Computed values

We ran HSE06 on an H atom in an interstitial position near the boundary between monoclinic ZrO2(001) and amorphous SiO2 (site in a-SiO2 at 0.4 Å from interface no. 1, bound to 1 O in the +1 state and to 2 Zr in the -1 state) (remark: one site in one model; a metastable level; the H stays a proton, with its electrons on the stack's own atoms; its depth differs with its charge; this method missed its lab check) and found that its transition level above valence band of monoclinic ZrO2 (0/-1) is 3.48 eV, its transition level below conduction band of monoclinic ZrO2 (0/-1) is 1.73 eV, its transition level above valence band of amorphous SiO2 (0/-1) is 4.02 eV and its transition level below conduction band of amorphous SiO2 (0/-1) is 3.46 eV.